Relaxed structures from a DFT study of F substituting for O at the (100) twin boundary in monoclinic HfO2

They can include metastable forms and reference structures, such as a clean host or a free molecule. Learned potentials proposed many of the starting structures, and made any amorphous part.

A periodic cell (96 Hf and 192 O atoms), relaxed in r2SCAN:
288
Lattice="10.3634 5.2949 0 0 10.5898 0 0 0 30.2967" pbc="T T T"
O 1.313 1.307 0.272
O 1.282 3.955 0.272
O 6.464 3.955 0.272
O 1.313 6.602 0.272
O 6.495 6.602 0.272
O 1.282 9.25 0.272
O 6.464 9.249 0.272
O 6.495 11.897 0.272
Hf 2.807 2.659 1.134
Hf 4.971 5.306 1.134
Hf 10.152 5.306 1.134
Hf 2.807 7.953 1.134
Hf 7.988 7.953 1.134
Hf 4.971 10.601 1.134
Hf 10.152 10.601 1.134
Hf 7.988 13.248 1.134
O 3.468 4.376 2.188
O 4.309 7.023 2.188
O 9.491 7.023 2.188
O 3.468 9.671 2.188
O 8.65 9.671 2.188
O 4.309 12.318 2.188
O 9.491 12.318 2.188
O 8.65 14.966 2.188
O 1.726 2.615 2.879
O 0.869 5.263 2.879
O 6.051 5.263 2.879
O 1.726 7.91 2.879
O 6.908 7.91 2.879
O 0.869 10.557 2.879
O 6.051 10.557 2.879
O 6.908 13.205 2.879
Hf 0.219 1.719 3.926
Hf 2.376 4.366 3.926
Hf 7.558 4.366 3.926
Hf 0.219 7.014 3.926
Hf 5.401 7.014 3.926
Hf 2.376 9.661 3.926
Hf 7.558 9.661 3.926
Hf 5.401 12.309 3.926
O 3.928 3.004 4.794
O 3.849 5.652 4.794
O 9.031 5.652 4.794
O 3.928 8.299 4.794
O 9.11 8.299 4.794
O 3.849 10.947 4.794
O 9.031 10.946 4.794
O 9.11 13.594 4.794
O 1.259 3.145 5.315
O 1.337 5.792 5.315
O 6.519 5.792 5.315
O 1.259 8.44 5.315
O 6.44 8.44 5.315
O 1.337 11.087 5.315
O 6.519 11.087 5.315
O 6.44 13.734 5.315
Hf 2.811 1.783 6.183
Hf 4.967 4.43 6.183
Hf 2.811 7.078 6.183
Hf 7.992 7.078 6.183
Hf 4.967 9.725 6.183
Hf 10.148 9.725 6.183
Hf 7.992 12.373 6.183
Hf 10.148 15.02 6.183
O 3.455 3.537 7.224
O 4.322 6.185 7.224
O 9.504 6.185 7.224
O 3.455 8.832 7.224
O 8.637 8.832 7.224
O 4.322 11.48 7.224
O 9.504 11.48 7.224
O 8.637 14.127 7.224
O 1.731 1.769 7.929
O 0.865 4.417 7.929
O 6.046 4.417 7.929
O 1.731 7.064 7.929
O 6.913 7.064 7.929
O 0.865 9.711 7.929
O 6.046 9.711 7.929
O 6.913 12.359 7.929
Hf 0.22 0.876 8.97
Hf 2.376 3.523 8.97
Hf 0.22 6.171 8.97
Hf 5.402 6.171 8.97
Hf 2.376 8.818 8.97
Hf 7.558 8.818 8.97
Hf 5.402 11.466 8.97
Hf 7.558 14.113 8.97
O 3.928 2.162 9.838
O 3.85 4.809 9.838
O 9.031 4.809 9.838
O 3.928 7.457 9.838
O 9.109 7.457 9.838
O 3.85 10.104 9.838
O 9.031 10.104 9.838
O 9.11 12.751 9.838
O 1.258 2.302 10.359
O 1.337 4.949 10.359
O 6.519 4.949 10.359
O 1.258 7.597 10.359
O 6.44 7.597 10.359
O 1.337 10.244 10.359
O 6.519 10.244 10.359
O 6.44 12.892 10.359
Hf 4.967 3.587 11.228
Hf 2.81 6.235 11.228
Hf 7.992 6.235 11.227
Hf 4.967 8.882 11.228
Hf 10.149 8.882 11.227
Hf 2.81 11.529 11.227
Hf 7.992 11.529 11.227
Hf 10.149 14.177 11.227
O 3.46 2.691 12.274
O 4.317 5.338 12.274
O 9.499 5.338 12.274
O 3.46 7.986 12.275
O 8.642 7.986 12.274
O 4.317 10.633 12.274
O 9.499 10.633 12.275
O 8.642 13.281 12.275
O 1.719 0.931 12.965
O 0.877 3.578 12.965
O 6.059 3.578 12.964
O 1.718 6.225 12.965
O 6.9 6.225 12.965
O 0.877 8.873 12.965
O 6.059 8.873 12.965
O 6.9 11.52 12.965
Hf 2.38 2.647 14.019
Hf 0.216 5.295 14.019
Hf 5.397 5.295 14.019
Hf 2.38 7.943 14.019
Hf 7.562 7.943 14.019
Hf 0.216 10.59 14.019
Hf 5.397 10.59 14.019
Hf 7.562 13.238 14.019
O 3.873 3.999 14.881
O 3.904 6.646 14.881
O 9.086 6.646 14.881
O 3.873 9.294 14.881
O 9.055 9.294 14.881
O 3.904 11.941 14.881
O 9.086 11.941 14.881
O 9.055 14.589 14.881
O 1.313 1.351 15.42
O 1.282 3.999 15.42
O 6.464 3.999 15.42
O 1.313 6.646 15.42
O 6.495 6.646 15.42
O 1.282 9.294 15.42
O 6.464 9.294 15.42
O 6.495 11.941 15.42
Hf 4.971 2.647 16.282
Hf 2.807 5.295 16.283
Hf 7.988 5.295 16.282
Hf 4.971 7.942 16.282
Hf 10.152 7.942 16.282
Hf 2.807 10.59 16.283
Hf 7.988 10.59 16.282
Hf 10.152 13.237 16.282
O 3.468 3.578 17.337
O 4.309 6.225 17.337
O 9.491 6.225 17.337
O 3.468 8.873 17.337
O 8.65 8.873 17.337
O 4.309 11.52 17.337
O 9.491 11.52 17.337
O 8.65 14.167 17.337
O 0.869 2.691 18.027
O 1.726 5.338 18.027
O 6.908 5.338 18.027
O 0.869 7.986 18.027
O 6.051 7.986 18.027
O 1.726 10.633 18.027
O 6.908 10.633 18.027
O 6.051 13.28 18.027
Hf 0.219 0.939 19.074
Hf 2.376 3.587 19.074
Hf 0.219 6.234 19.074
Hf 5.401 6.234 19.074
Hf 2.376 8.882 19.074
Hf 7.558 8.882 19.074
Hf 5.401 11.529 19.074
Hf 7.558 14.177 19.074
O 3.849 2.302 19.942
O 3.928 4.949 19.942
O 9.11 4.949 19.942
O 3.849 7.597 19.942
O 9.031 7.597 19.942
O 3.928 10.244 19.942
O 9.11 10.244 19.942
O 9.031 12.892 19.942
O 1.337 2.161 20.463
O 1.259 4.808 20.463
O 6.441 4.808 20.463
O 1.337 7.456 20.463
O 6.519 7.456 20.463
O 1.259 10.103 20.463
O 6.441 10.103 20.463
O 6.519 12.751 20.463
Hf 4.967 3.523 21.331
Hf 2.811 6.17 21.331
Hf 7.992 6.17 21.331
Hf 4.967 8.818 21.331
Hf 10.148 8.818 21.331
Hf 2.811 11.465 21.331
Hf 7.992 11.465 21.331
Hf 10.148 14.113 21.331
O 3.456 4.416 22.373
O 8.637 4.416 22.373
O 4.322 7.064 22.373
O 9.503 7.064 22.373
O 3.456 9.711 22.373
O 8.637 9.711 22.373
O 4.322 12.359 22.373
O 9.503 12.359 22.373
O 1.731 0.889 23.077
O 0.865 3.536 23.077
O 6.047 3.536 23.077
O 1.731 6.184 23.077
O 6.912 6.184 23.077
O 0.865 8.831 23.077
O 6.047 8.831 23.077
O 6.912 11.479 23.077
Hf 0.22 1.782 24.118
Hf 2.376 4.43 24.118
Hf 7.557 4.43 24.118
Hf 0.22 7.077 24.118
Hf 5.402 7.077 24.118
Hf 2.376 9.725 24.118
Hf 7.557 9.725 24.118
Hf 5.402 12.372 24.118
O 3.849 3.144 24.987
O 3.928 5.792 24.987
O 9.11 5.792 24.987
O 3.849 8.439 24.987
O 9.031 8.439 24.987
O 3.928 11.087 24.987
O 9.11 11.087 24.987
O 9.031 13.734 24.987
O 1.337 3.003 25.507
O 1.258 5.651 25.507
O 6.44 5.651 25.507
O 1.337 8.298 25.507
O 6.519 8.298 25.507
O 1.258 10.946 25.507
O 6.44 10.946 25.507
O 6.519 13.593 25.507
Hf 2.81 1.719 26.376
Hf 4.967 4.366 26.376
Hf 2.81 7.013 26.376
Hf 7.992 7.014 26.376
Hf 4.967 9.661 26.376
Hf 10.149 9.661 26.376
Hf 7.992 12.308 26.376
Hf 10.149 14.956 26.376
O 4.317 2.616 27.423
O 3.461 5.263 27.423
O 8.642 5.263 27.423
O 4.317 7.91 27.423
O 9.498 7.91 27.423
O 3.461 10.558 27.423
O 8.642 10.558 27.423
O 9.498 13.205 27.423
O 1.718 1.727 28.113
O 0.878 4.375 28.113
O 6.06 4.375 28.113
O 1.718 7.022 28.113
O 6.899 7.022 28.113
O 0.878 9.67 28.113
O 6.06 9.67 28.113
O 6.899 12.317 28.113
Hf 0.216 2.658 29.167
Hf 2.38 5.306 29.167
Hf 7.562 5.306 29.167
Hf 0.216 7.953 29.167
Hf 5.397 7.953 29.167
Hf 2.38 10.601 29.167
Hf 7.562 10.601 29.167
Hf 5.397 13.248 29.167
O 3.873 3.955 30.029
O 3.904 6.602 30.03
O 9.086 6.602 30.03
O 3.873 9.249 30.03
O 9.055 9.249 30.03
O 3.904 11.897 30.03
O 9.086 11.897 30.03
O 9.055 14.544 30.03
